{"formula": "lithium niobium oxide Li2Nb4O11", "sg": "#12", "case": "p-type carriers", "xc": "HSE06 + spin-orbit coupling", "remark": "The holes are so heavy that they may hop rather than move in bands, which the calculation assumes", "Seebeck coefficient at 600 K (doping 1e+18 per cm³) [μV/K]": 807, "Seebeck coefficient at 600 K (doping 1e+19 per cm³) [μV/K]": 609, "Seebeck coefficient at 600 K (doping 1e+20 per cm³) [μV/K]": 410, "Seebeck coefficient at 600 K (doping 1e+21 per cm³) [μV/K]": 210}
{"formula": "Hg4Te3S", "sg": "#115", "case": "negative charge carriers (e⁻)", "xc": "r2SCAN + spin-orbit coupling", "remark": "The undoped crystal's own electrons and holes change the coefficient by 10 μV/K or more up to 10¹⁸ per cm³ at 300 K, up to 10¹⁹ at 600 K and up to 10¹⁹ at 900 K, and the second set's often at heavier doping and lower temperature too. Those values hang on the gap, and on giving electrons and holes the same relaxation time. r2SCAN usually makes a gap too narrow. HSE06 gives these bands a gap of 0.02 eV", "Seebeck coefficient at 600 K (doping 1e+18 per cm³) [μV/K]": -64, "Seebeck coefficient at 600 K (doping 1e+19 per cm³) [μV/K]": -94, "Seebeck coefficient at 600 K (doping 1e+20 per cm³) [μV/K]": -52}